First-principles data

1. AlMoZn2 (P4/mmm): r²SCAN+SOC density of states N(E) averaged over approximately EF ± 0.2 eV 0.558 states/eV per atom, mean magnitude of the group velocity on the Fermi surface 3.732 10⁵ m/s
2. Si4W3 (I4/mmm), +1.12% shear deformation between [110] and [001]: MS0 density of states N(E) averaged over approximately EF ± 0.2 eV 0.154 states/eV per atom, total energy per atom referenced to zero strain 1.205 meV per atom, σ_shear 2.518 GPa
3. MoNZr2 (Immm): PBEsol density of states N(E) averaged over approximately EF ± 0.2 eV 0.709 states/eV per atom, mean magnitude of the group velocity on the Fermi surface 3.159 10⁵ m/s
4. C3Cr2Ta2 (C2/m), +3% (010) biaxial strain, out-of-plane dimension fixed: r²SCAN density of states N(E) averaged over approximately EF ± 0.2 eV 0.481 states/eV per atom, total energy per atom referenced to zero strain 36.53 meV per atom, average in-plane normal stress (+ tensile, − compressive) 16.64 GPa
5. Mg2Sn2Sr (I4/mmm), -1.2% uniaxial strain parallel to [110]: rev-vdW-DF2 density of states N(E) averaged over approximately EF ± 0.2 eV 0.395 states/eV per atom, total energy per atom referenced to zero strain 0.584 meV per atom, uniaxial stress (+ tensile, − compressive) -0.546 GPa
6. SnSi3 (Cmcm), -2% biaxial strain in the (001) plane: r²SCAN density of states N(E) averaged over approximately EF ± 0.2 eV 0.075 states/eV per atom, total energy per atom referenced to zero strain 9.446 meV per atom, average in-plane normal stress (+ tensile, − compressive) -3.340 GPa
7. AgCuMgZr (F-43m): LDA density of states N(E) averaged over approximately EF ± 0.2 eV 0.461 states/eV per atom, mean magnitude of the group velocity on the Fermi surface 4.751 10⁵ m/s
8. Ag2Al3La (P6/mmm), using the LaPd2Al3 cell parameters: LDA (VWN) density of states N(E) averaged over approximately EF ± 0.2 eV 0.292 states/eV per atom
9. HfNiPd2 (I4/mmm): PBEsol density of states N(E) averaged over approximately EF ± 0.2 eV 0.559 states/eV per atom, mean magnitude of the group velocity on the Fermi surface 3.325 10⁵ m/s, Poisson's ratio (Voigt–Reuss–Hill average) 0.324, longitudinal sound velocity vl (polycrystalline) 4.879 km s⁻¹, aggregate shear-wave velocity VS 2.491 km s⁻¹, Debye temperature from elastic constants 339.4 K
10. MoNb2Ti (F-43m): r²SCAN density of states N(E) averaged over approximately EF ± 0.2 eV 1.461 states/eV per atom, mean magnitude of the group velocity on the Fermi surface 4.543 10⁵ m/s, orientationally averaged unscreened plasma frequency 7.574 eV, mean ρ0 × λ over crystal directions 4.582 10⁻¹⁶ Ω m²
11. InPd (P213): r²SCAN density of states N(E) averaged over approximately EF ± 0.2 eV 0.273 states/eV per atom
12. C3Ta5V (P3m1): HSE06 density of states N(E) averaged over approximately EF ± 0.2 eV 0.234 states/eV per atom